DFT results

HSE06 + one-dimensional multiphonon theory predicts that the F_O-In_Hf complex in baddeleyite-type HfO₂ (on the O site with 3 Hf neighbours at a mean 2.08 Å, net spin 1 μB at charge -1 and 0 μB at charge -2) (remark: one charge is never the lowest (negative U); it has rearranged away from the named sites; one vibration describes it poorly; from an extrapolated curve; such values missed their lab check badly, and real capture can be far faster) has an electron trapping cross-section at 300 K, direct multiphonon mechanism, trap charge -1 before capture of 2e-20 cm², an electron trapping cross-section at 450 K, direct multiphonon mechanism, trap charge -1 before capture of 1.5e-18 cm², an electron capture coefficient Cn at 300 K by direct multiphonon capture, initial charge state -1 of 1.9e-13 cm³/s and an apparent activation energy for thermally activated electron capture, from σn(T) near 300 K, capture at charge -1 of 0.33 eV.
HSE06 + one-dimensional multiphonon theory gives the C_Si-V_N complex in β-Si₃N₄ (on the N site with 3 Si neighbours at a mean 1.74 Å, net spin 1 μB at charge 0 and 0 μB at charge -1, in a metastable form at charge 0) (remark: such values missed their lab check badly, and real capture can be far faster) an electron trapping cross-section at 300 K, direct multiphonon mechanism, trap charge 0 before capture of 6.1e-18 cm², an electron trapping cross-section at 150 K, direct multiphonon mechanism, trap charge 0 before capture of 6.1e-18 cm², an electron trapping cross-section at 450 K, direct multiphonon mechanism, trap charge 0 before capture of 9.4e-18 cm², an electron capture coefficient Cn at 300 K by direct multiphonon capture, initial charge state 0 of 8.5e-11 cm³/s and an apparent activation energy for thermally activated electron capture, from σn(T) near 300 K, capture at charge 0 of 0.02 eV.
HISS + one-dimensional multiphonon theory with HSE06 coupling predicts that Ag on Ti's site in tetragonal SrTiO3 [I4/mcm] (net spin 1 μB at charge -2 and 0 μB at charge -3) (remark: depends on the cell's size; may include a distortion of the host itself; from an extrapolated curve; other routes probably dominate; such values missed their lab check badly, and real capture can be far faster) has a hole capture cross-section σp at 300 K via direct multiphonon emission, defect charge q = -3 before capture of 1.2e-20 cm².
HISS + one-dimensional multiphonon theory with HSE06 coupling predicts that the S_C-V_C complex in 4H-SiC [P6₃mc, no. 186] (on the hexagonal site of C and the quasi-cubic site of C, net spin 1 μB at charge +3 and 0 μB at charge +2) (remark: the pair isn't bound at some charges; the repulsion is overstated; such values missed their lab check badly, and real capture can be far faster) has a hole capture cross-section σp at 300 K via direct multiphonon emission, defect charge q = +2 before capture of 1.8e-19 cm².